Computed values

## In$_{3}$Al$_{3}$PAs$_{5}$ (space group P3m1), +3% equibiaxial strain in (0001), other strain components zero
HSE06@PBE results
calculated direct gap E$_{g}$,dir: 1.094 eV

## Pb$_{2}$HfTiO$_{6}$ (space group P4mm)
DFT (PBE) results
calculated direct gap E$_{g}$,dir: 2.854 eV

## tungsten trioxide (WO$_{3}$) (space group P$\bar{4}$2$_{1}$m), under uniaxial strain of +1.5% in the [110] direction
HSE06@PBE results
calculated direct gap E$_{g}$,dir: 3.067 eV
expt.: unstrained WO3 (P21/c): smallest direct gap 3.5 eV (direct optical gap, photoelectrochemical)

## AlSc$_{2}$GaN$_{4}$ (space group C2/m)
DFT (PBE) results
calculated direct gap E$_{g}$,dir: 1.651 eV